First-principles data

formula, space group, method, result
orthorhombic TlI3, Pnma, r²SCAN+rVV10, minimum I–I interatomic distance 2.86 angstrom; shortest Tl–I distance 3.56 angstrom
orthorhombic TiRh6Al5, Cmmm, DFT (r2SCAN), absorptive part of the interband relative permittivity at 0.5 eV 39; absorptive part of the interband relative permittivity at 0.75 eV 23; absorptive part of the interband relative permittivity at 1 eV 20; absorptive part of the interband relative permittivity at 1.25 eV 18; absorptive part of the interband relative permittivity at 1.5 eV 16; absorptive part of the interband relative permittivity at 2 eV 13